CaSc$_{3}$AsSe$_{3}$ [Pm$\bar{3}$m] was studied in r²SCAN, where its E$_{form}$ equals -1.85 eV per atom. Within r²SCAN+rVV10, Ra5CrN5 [C2/m] is found to have an E$_{form}$ of -0.81 eV per atom. La2Pd15In2 [R-3m] was studied in r²SCAN, where its E$_{form}$ equals -0.47 eV per atom. Within r²SCAN+rVV10, BaBS$_{3}$ [P1] is found to have an E$_{form}$ of -1.28 eV per atom. Li$_{2}$BaMg$_{2}$Si$_{2}$ [R$\bar{3}$m] was studied in r²SCAN+rVV10, where its E$_{form}$ equals -0.37 eV per atom. Within r²SCAN, CoIn$_{6}$O$_{12}$ [R$\bar{3}$] is found to have an E$_{form}$ of -1.50 eV per atom. MnCoAl$_{5}$ [P4/mmm] was studied in r²SCAN, where its E$_{form}$ equals -0.28 eV per atom. Within r²SCAN, Hf$_{4}$ZrN$_{5}$ [R3m] is found to have an E$_{form}$ of -1.92 eV per atom. Within r²SCAN+rVV10, AlGe2Bi [Cc] is found to have an E$_{form}$ of 0.09 eV per atom. Within HSE, Ho$_{2}$GeCl$_{2}$ [P$\bar{3}$m1] is found to have an E$_{form}$ of -1.80 eV per atom. Within HSE06+D3, SbAsSe$_{3}$ [Pnma] is found to have an E$_{form}$ of -0.19 eV per atom. Within r²SCAN, TiNbC$_{2}$ [R$\bar{3}$m] is found to have an E$_{form}$ of -0.84 eV per atom. Within HSE06+D3, Bi4O4Se3 [Cm] is found to have an E$_{form}$ of -0.86 eV per atom. CdGeAsP [I2$_{1}$2$_{1}$2$_{1}$] was studied in HSE, where its E$_{form}$ equals -0.14 eV per atom. Within r²SCAN+rVV10, Hg$_{5}$O$_{2}$F$_{5}$ [C2/m] is found to have an E$_{form}$ of -1.18 eV per atom. Within HSE, double perovskite Ba$_{2}$YSbO$_{6}$ is found to have an E$_{form}$ of -2.76 eV per atom. Within HSE06+D3, Sr$_{2}$TeI$_{2}$ [R$\bar{3}$m] is found to have an E$_{form}$ of -1.94 eV per atom. In experiments on Ni2Si (anti-PbCl2 type, low-temperature form, Pnma), the formation enthalpy is -132 kJ/mol (298 K). dinickel silicide [P$\bar{6}$2m] was studied in r²SCAN, where its E$_{form}$ equals -0.53 eV per atom. Within r²SCAN, Hg$_{5}$Te$_{4}$S [R3m] is found to have an E$_{form}$ of -0.18 eV per atom. AgBi$_{3}$ [Imm2] was studied in r²SCAN, where its E$_{form}$ equals 0.18 eV per atom. Within HSE, KNaTiO$_{3}$ [C2/c] is found to have an E$_{form}$ of -2.54 eV per atom. Within HSE, GeSb$_{2}$O$_{5}$ [C2/c] is found to have an E$_{form}$ of -1.40 eV per atom. Ho$_{5}$TeS$_{4}$ [R$\bar{3}$m] was studied in r²SCAN+rVV10, where its E$_{form}$ equals -2.14 eV per atom. Li$_{2}$Mn$_{3}$(BO$_{3}$)$_{3}$ [P1] was studied in r²SCAN+U, where its E$_{form}$ equals -2.37 eV per atom.